PET-OMat-S (machine-learned potential) predicts that a (100) slab of Ni$_{2}$InSb in Pmn2$_{1}$ (film 5.7 angstroms in thickness) has a surface energy of 1.04 J/m².
DFT (LDA) gives the (110) surface of zinc-blende CdSe in F-43m (6.6 Å film) a surface energy of 0.53 J/m².